[HSE06 on r2SCAN geometries] glassy InGaZnO4, H atom (neighbours Zn at 1.90 Å (which has 4 O), In at 1.91 Å (4 O); nearest O at 2.70 and 2.75 Å) at an O vacancy holding one H (charge +1; as H on metal; the missing O was bonded to 1 In, 2 Ga and 1 Zn; nearest metals Zn at 2.0 Å, Ga at 2.2 Å, In at 2.3 Å, Zn at 3.3 Å and Ga at 3.4 Å) (remark: such values missed their lab check, which had only other elements; a learned potential made the glass; includes a lasting rearrangement of the glass): C_Q(²H) = 0.049 MHz, electric field gradient asymmetry parameter = 0.10